Calculated properties

[PET-OMAD-S (machine-learned potential)] B₃Nb₂V₂ (space group C2/m): energy of formation = -0.37 eV/atom
[DFT-r2SCAN] Cl₂FPb (space group I4/mmm): energy of formation = -1.38 eV/atom
[SevenNet-0 (machine-learned potential)] Ga₆LaNiPt₃ (space group P-6m2): energy of formation = -0.73 eV/atom
[PET-MAD-S 1.6 (machine-learned potential)] CGe₂Si₂Sn₃ (space group Cm): energy of formation = 0.28 eV/atom